Calculated properties

formula  space group  case  functional  result  measured
Ti2VSn  Ama2  -  r²SCAN  lattice constant a 5.129 Å; lattice constant b 7.439 Å; lattice constant c 7.090 Å; density 6.516 g/cm³; mean distance to the nearest neighbour 2.624 Å  -
TiW  Pmm2  -  r²SCAN  lattice constant a 5.058 Å; lattice constant b 5.067 Å; lattice constant c 5.090 Å; density 11.80 g/cm³; mean distance to the nearest neighbour 2.592 Å  -
PdAuCuSn₂  P3m1  -  r²SCAN  lattice constant a 4.419 Å; lattice constant c 5.577 Å; density 10.64 g/cm³; mean distance to the nearest neighbour 2.685 Å  -
WMo2O8  P-3m1  -3% biaxial strain in the (0001) plane  r2SCAN+rVV10  lattice constant a 5.467 Å; lattice constant c 6.351 Å; density 5.087 g/cm³; mean distance to the nearest neighbour 1.783 Å; shortest distance from O to its first shell of neighbours 1.722 Å; longest distance from O to its first shell of neighbours 1.911 Å  -
FrAu₂CuSe₂  C2/m  -2% uniaxial strain along [010]  r²SCAN  lattice constant a 9.303 Å; lattice constant b 6.426 Å; lattice constant c 6.499 Å; density 7.193 g/cm³; mean distance to the nearest neighbour 2.586 Å; shortest distance from Fr to its first shell of neighbours 3.723 Å  -
SiC  Imm2  +1.6% biaxial strain in the (100) plane  r²SCAN  lattice constant a 3.081 Å; lattice constant b 9.539 Å; lattice constant c 4.572 Å; density 2.973 g/cm³; mean distance to the nearest neighbour 1.785 Å; shortest distance from Si to its first shell of neighbours 1.903 Å  unstrained SiC (phase not stated): density = 3.217 g/cm³ (298 K)
PtPdSe4  C2/m  +1.5% biaxial strain in the (100) plane  r2SCAN+D3(BJ)  lattice constant a 11.77 Å; lattice constant b 3.800 Å; lattice constant c 6.581 Å; density 8.401 g/cm³; mean distance to the nearest neighbour 2.524 Å; shortest distance from Pt to its first shell of neighbours 2.520 Å  -
TaTi₂SiC₄  P3m1  at 4.5 GPa  r²SCAN  lattice constant a 3.306 Å; lattice constant c 10.41 Å; density 5.944 g/cm³; mean distance to the nearest neighbour 1.964 Å; mean distance from the Ti site to its 4 nearest neighbours 2.020 Å  -
Pb₅S₄Te  C2/m  -  r²SCAN  lattice constant a 14.23 Å; lattice constant b 4.302 Å; lattice constant c 10.58 Å; density 7.610 g/cm³; mean distance to the nearest neighbour 2.967 Å; β of the conventional cell 119.5 °  -
NiAs-type titanium arsenide  P6₃/mmc  at 2 GPa  r²SCAN  lattice constant a 3.649 Å; lattice constant c 6.017 Å; density 5.876 g/cm³; mean distance to the nearest neighbour 2.589 Å; shortest distance from As to its first shell of neighbours 2.589 Å; longest distance from As to its first shell of neighbours 2.589 Å  TiAs (β, NiAs type, P63/mmc) at ambient pressure: a = 3.64, c = 6.15 Å
CdHgZn₂Se₄  P4̄2m  -  HSE  lattice constant a 5.901 Å; lattice constant c 5.981 Å; density 6.055 g/cm³; mean distance to the nearest neighbour 2.529 Å; shortest distance from Cd to its first shell of neighbours 2.643 Å; longest distance from Cd to its first shell of neighbours 2.643 Å  -
Sr₄LaZn  P4/mmm  -  r²SCAN  lattice constant a 3.938 Å; lattice constant c 16.73 Å; density 3.550 g/cm³; mean distance to the nearest neighbour 3.650 Å; mean distance from La to its 12 nearest neighbours 4.048 Å  -
InAl2P3  Imm2  +1.2% biaxial strain in the (001) plane  GGA-PBEsol  lattice constant a 4.003 Å; lattice constant b 12.01 Å; lattice constant c 5.526 Å; density 3.273 g/cm³; mean distance to the nearest neighbour 2.397 Å; shortest distance from In to its first shell of neighbours 2.526 Å  -
NbWMoC₃  Amm2  -  r²SCAN  lattice constant a 2.839 Å; lattice constant b 2.957 Å; lattice constant c 15.38 Å; density 10.51 g/cm³; mean distance to the nearest neighbour 2.199 Å  -
GeSi₇  P4̄3m  -1.2% uniaxial strain along [111]  r²SCAN  lattice constant a 5.451 Å; density 2.761 g/cm³; mean distance to the nearest neighbour 2.347 Å; shortest distance from Si to its first shell of neighbours 2.341 Å; longest distance from Si to its first shell of neighbours 2.387 Å; mean transverse strain 0.208 %  -
Cd₄SSe₃  Pm  -0.8% biaxial strain in the (001) plane  HSE  lattice constant a 6.954 Å; lattice constant b 4.266 Å; lattice constant c 7.517 Å; density 5.351 g/cm³; mean distance to the nearest neighbour 2.599 Å; shortest distance from S to its first shell of neighbours 2.550 Å  -
Sr₂SnO₂SeS  Cm  -0.5% biaxial strain in the (100) plane  r²SCAN  lattice constant a 12.18 Å; lattice constant b 3.872 Å; lattice constant c 7.136 Å; density 5.026 g/cm³; mean distance to the nearest neighbour 2.318 Å; shortest distance from Sn to its first shell of neighbours 1.984 Å  -
fluorite-type cobalt disilicide  -  -1% uniaxial strain along [111]  r²SCAN  lattice constant a 5.307 Å; density 5.117 g/cm³; mean distance to the nearest neighbour 2.290 Å; shortest distance from Si to its first shell of neighbours 2.290 Å; longest distance from Si to its first shell of neighbours 2.301 Å; mean transverse strain 0.265 %  unstrained CoSi2 (Fm-3m): density = 4.9 g/cm³ (300 K); unstrained CoSi2 (fluorite type, Fm-3m): a = 5.376 Å
Cs₂Te₅  C2/m  -  r²SCAN  lattice constant a 12.30 Å; lattice constant b 9.591 Å; lattice constant c 5.851 Å; density 4.904 g/cm³; mean distance to the nearest neighbour 3.142 Å; β of the conventional cell 117.5 °  -
GaAlAsSb  Pmm2  -  r²SCAN  lattice constant a 4.183 Å; lattice constant b 4.185 Å; lattice constant c 5.920 Å; density 4.702 g/cm³; mean distance to the nearest neighbour 2.529 Å  -
LaAl₂Si₂  P3̄m1  -  r²SCAN  lattice constant a 4.226 Å; lattice constant c 7.044 Å; density 3.796 g/cm³; mean distance to the nearest neighbour 2.641 Å; shortest distance from Si to its first shell of neighbours 2.522 Å; longest distance from Si to its first shell of neighbours 2.533 Å  -
In2CdF4  I4/mmm  +2.4% biaxial strain in the (001) plane  r2SCAN+rVV10  lattice constant a 3.931 Å; lattice constant c 15.05 Å; density 5.968 g/cm³; mean distance to the nearest neighbour 2.378 Å; shortest distance from In to its first shell of neighbours 2.404 Å; longest distance from In to its first shell of neighbours 2.404 Å  -
Pb₂AsI  R3̄m  -  r²SCAN  lattice constant a 4.430 Å; lattice constant c 23.54 Å; density 7.673 g/cm³; mean distance to the nearest neighbour 3.114 Å  -
Ba2Mg3Al  R-3m  -  GGA-PBEsol  lattice constant a 6.335 Å; lattice constant c 15.63 Å; density 3.436 g/cm³; mean distance to the nearest neighbour 3.342 Å  -